Formula, System, Theory, Remark, log10(rate on TiN(100) / rate on ZrO2) at 150 °C, log10(rate on TiN(100) / rate on ZrO2) at 250 °C, log10(rate on TiN(100) / rate on ZrO2) at 350 °C
"bare TiN(100) versus hydroxylated monoclinic ZrO2(-111), with 4.5 bridging OH per nm²", "initial uptake of tetrakis(dimethylamido)zirconium with no inhibitor, precursor at 10 Pa", transition-state theory on optB88-vdW//r2SCAN+rVV10 (no better than guessing on published processes), "r2SCAN+rVV10 missed its lab check on sticking probabilities; first steps on ideal surfaces, not a film's selectivity; this approach missed its lab check on selectivity; uptake on TiN(100) may be too high; uptake on ZrO2 may be too high", 0.0, 0.0, 0.0